## Mg3CdSnO6 [R3m]
r2SCAN results
lattice constant a: 3.450 Å
lattice constant c: 42.58 Å
density: 4.539 g/cm³
mean distance to the nearest neighbour: 1.976 Å

## hexagonal CaZnPH [P63mc]
MACE-MPA-0 (machine-learned potential) results
bulk modulus: 65 GPa